Calculations on O-deficient site (V_O) with added N close to the a-La2O3/a-SiO2 interface (d_int = 1.8 Å (in a-La2O3, from interface #1)) with HSE (remark: one site in one model; includes a wider rearrangement of the stack; this method missed its lab check) yield an E_t − E_v (+1/-1), a-La2O3 of 2.53 eV.